Simulation summary

| Formula | Space group | Case | Theory | Remark | Result |
|---|---|---|---|---|---|
| C₃₂H₃₀O₈S₂ | #2 | - | PET-OMAD-S+D3(BJ) (machine-learned potential) | without LO-TO splitting | highest Γ-point phonon frequency 3107 1/cm |
| Y₄AsC₂Se | #10 | - | r2SCAN+SOC | - | formation energy from the elements -1.19 eV atom⁻¹ |
| Mg₃MnN₂O | #123 | - | DFT (PBEsol) | - | softest optical mode frequency at q = 0 (negative if unstable) 190.4 1/cm |
| CoV | Pm-3m | - | DFT (PBEsol) | - | V/N 11.7 Å³ per atom |
| magnesium vanadium oxide Mg₂V₂O₇ | #12 | - | HSE06 hybrid DFT | - | calculated energy band gap 4.05 eV |
| SrMgLi2Ga2 | P-3m1 | - | PET-OMat-S (machine-learned potential) | - | formation energy from the elements -0.27 eV atom⁻¹ |
| Ga₂AlN₂P | #44 | +0.5% (010) biaxial strain | PET-MAD-S 1.6 (machine-learned potential) | - | strain energy 0.587 meV/atom; average of the two in-plane principal stresses (tension taken as positive) 1.407 GPa |
| tin vanadium molybdenum sulfide SnVMoS₆ | #156 | at 2 GPa | r2SCAN+rVV10 | - | density of states N(E) averaged over approximately E_F ± 0.2 eV 0.282 states/eV per atom; spin polarisation of the electronic states near the Fermi level 53.06 %; largest single-site spin moment (m_max) 1.275 μB |